Task: estimate the r2SCAN with semicore states result for a Zn atom (bonded to 4 O at 1.93 to 2.06 Å) in non-crystalline In-Zn oxide of metal composition In:Zn = 1:1 (melt-quench model no. 4, without defects) (remark: such values missed their lab check; a learned potential made the glass).
Answer: ⁶⁷Zn NQCC (C_Q) 26.6 MHz

Task: estimate the HSE06 result for a defect pair of Li replacing Zn and an O vacancy in InGaZnO4 in #10 (cation-ordered supercell, global-minimum configuration found per charge state) (remark: not checked against measurements).
Answer: hydrostatic strain-induced shift in formation energy for charge state q = -1 at ΔV/V = -1.5%, with EF at the valence band maximum -71 meV, hydrostatic strain-induced shift in formation energy for charge state q = -1 at ΔV/V = +1.5%, with EF at the valence band maximum 50 meV, change in defect formation energy at -2% biaxial strain in the (001) plane for charge state -1, with the Fermi level at the VBM -41 meV, strain-induced shift in formation energy for charge state q = -1 with EF at the valence band maximum, uniaxial stress along [100], ε = -1% -21 meV and strain-induced shift in formation energy for charge state q = -1 with EF at the valence band maximum, uniaxial stress along [100], ε = +1% 10 meV

Q: What does transition-state theory on rev-vdW-DF2//r2SCAN+rVV10 give for the reaction HfCp2Me2 → Hf(C5H5)2Me* + Me* (HfCp2Me2 = bis(cyclopentadienyl)dimethylhafnium) at a full inhibitor layer of pyridine (bound by pyridine → C5H4N* + ½ H2; 4.7 per nm²), less one molecule per cell, on clean (110) facet of W (in-plane cell area 1.48 nm², pressure of the gas 10 Pa) (remark: not checked against measurements; an unconfirmed saddle; with estimated vibrations)?
A: The log10 of the first-order rate constant for reaction of the adsorbed species, in s⁻¹, at 250 °C is -9.4.

Q: What does RPBE give for the GeH4 + bare TiN(111) (Ti-terminated) system (coverage 1.08 per nm², reacted: split into GeH (on Ti) and 3 × H (on Ti), 3 Ge-H bonds opened) (remark: the same calculation in r2SCAN+rVV10 missed its lab check; may include a change of the slab's magnetic state; the slab's magnetism is unchecked)?
A: The adsorption energy of the reacted state relative to the gas-phase molecule (negative if exothermic) is -5.17 eV.

Task: estimate the r2SCAN+rVV10 result for CF2 adsorbed on bare bixbyite-structured In2O3(111) (adsorbed without dissociation, 0.56/nm²) (remark: electrons probably enter the slab's conduction band, so it's sensitive to the cell and method; a lower structure may have been missed; a bond of the surface opens).
Answer: shortest C_ads–O_surf bond distance 1.37 angstrom and largest C-F bond length change upon adsorption 0.058 angstrom

Q: What does optB88-vdW//rev-vdW-DF2 give for the elementary step CH2C(C)C* + * → CH2CC* + C* on Ru(0001) (remark: not checked against measurements)?
A: The reaction energy with each species adsorbed separately is -0.68 eV.

Q: What does ωB97M-V//r2SCAN+rVV10 give for the reaction Zr(THF)* + 4 F* → Zr vacancy + ZrF4(THF)(g) at a top Zr atom (originally bonded to 6 F) on β-ZrF4 (100) facet (periodic surface cell, 1.54 nm² in area) (remark: not checked against measurements)?
A: The energy required for desorption of the etch product is 4.13 eV.

Task: estimate the r2SCAN-D4/SMD//B3LYP-D4 with no outer waters result for the aqueous conversion of [Si(C6H6O7)(OH)2(H2O)] (trigonal bipyramidal, singlet, ligand bound by 1 alcohol O and 1 carboxyl O, protonated at carboxyl O ×2) to [Si(C6H7O7)(OH)3] (tetrahedral, singlet, ligand bound by 1 alcohol O, protonated at carboxyl O ×3) (balanced by liquid water; ligand, in any protonation state: citrate) (remark: not checked against measurements).
Answer: ΔG° at 25 °C 4.2 kJ mol⁻¹

Task: estimate the r2SCAN+rVV10 result for a shorted capacitor of polar (Pca21) Hf0.5Zr0.5O2 (001) between Ti-ended TiN(111) electrodes (10 cation planes thick, ordered alloy, rock-salt TiN strained to fit the film, abrupt single-domain model, polarization counted from cubic fluorite, planes counted from the interface that the polarization points away from) (remark: not checked against measurements; the film became distorted at an interface).
Answer: cation–anion polar displacement along the film normal in cation plane 2 0.26 angstrom, cation–anion polar displacement along the film normal in cation plane 3 0.27 angstrom, cation–anion polar displacement along the film normal in cation plane 4 0.27 angstrom, cation–anion polar displacement along the film normal in cation plane 5 0.27 angstrom, cation–anion polar displacement along the film normal in cation plane 6 0.27 angstrom and cation–anion polar displacement along the film normal in cation plane 7 0.27 angstrom

Q: What does HSE06 on r2SCAN geometries give for an ordered alloy with aluminum at a site fraction x = 1/2 on the gallium sublattice of GaN in #186 (wurtzite phase, neutral GaAlN2 cell with P3m1 symmetry, Al ordered in complete (0001) layers, under uniaxial tensile stress along [0001]) (remark: not checked against measurements; earlier instabilities weren't tested)?
A: The ideal tensile strength estimated at the r2SCAN peak strain is 38.4 GPa.

Q: What does B3LYP-D4/C-PCM give for the fifth transition state in the aqueous cleavage of the Si-N bond of Si(NH2)2F-NHSiH3 (a cluster model of silicon nitride) by water (helped by H3PO4) (3 further explicit waters, etchant at 1 mol/L, associative path; at this point: Si-O breaks)?
A: The Si(central)–N(leaving) bond length is 1.748 angstrom and the absolute value of the imaginary frequency is 94 cm⁻¹.

Q: What does r2SCAN give for Ir (fcc) sigma-9 (114)[1-10] symmetric tilt boundary containing S (one impurity atom per 1.25 nm²) (remark: only its sign was checked against measurements; the parted cell's thin grains changed as it relaxed)?
A: The change in ideal work of separation per segregant atom, Rice-Wang thermodynamic model, segregant remaining at its as-fractured site (negative if embrittling) is -3.29 eV and the ΔW_sep (solute at its as-cleaved surface site) is -0.42 J/m2.

Q: What does r2SCAN-D4/SMD//B3LYP-D4 with 12 explicit outer waters give for the aqueous equilibrium [Ba(H2O)9]²⁺ + C2H4O7P2⁴⁻ ⇌ [Ba(C2H4O7P2)(H2O)4]²⁻ + 5 H2O (ligand, in any protonation state: 1-hydroxyethane-1,1-diphosphonate) (remark: the same calculation in ωB97M-V/SMD missed its lab check; the method's mean absolute error on like measurements is 1.9 log units)?
A: The log K for binding at 25 °C is 2.9.

Q: What does r2SCAN+rVV10 give for an antiparallel ZrSe2 bilayer undergoing an interlayer translation from the AbC AcB to the AbC BaC registry (εxx = εyy = -4%, atomic planes listed from the bottom, A/B/C for anions and a/b/c for cations) (remark: this method missed its lab check)?
A: The width of a shear domain wall in the Frenkel–Kontorova model is 4.72 nm.

Q: What does rev-vdW-DF2 give for atomic F adsorbed on Mo/Si-terminated tetragonal MoSi2(110)?
A: The smallest bond length between F of the adsorbate and Mo of the surface is 1.93 angstrom.

Task: estimate the r2SCAN result for a freestanding nanowire (growth direction [100], diameter 0.78 nm) of CoSi in #198 (wire stoichiometry Co10Si10, 20 atoms in the 1D unit cell).
Answer: broken-bond fraction of the ideal bulk-truncated structure (bulk bonds ≤ 2.75 Å) 31 % and ratio of undercoordinated to total atoms Nuc/N_tot for the ideal bulk truncation 80 %